Calculated properties

Q: What does PBEsol at r2SCAN's lattice give for an interstitial N atom complexed with an interstitial C atom in Si (defect charge -1, Cs point symmetry)?
A: The mean distance from N to 3 Si neighbours (for the defect's N, 64-site cell, one k-point) is 1.749 Å and the mean distance from C to 3 Si neighbours (for the defect's C, 64-site cell, one k-point) is 1.789 Å.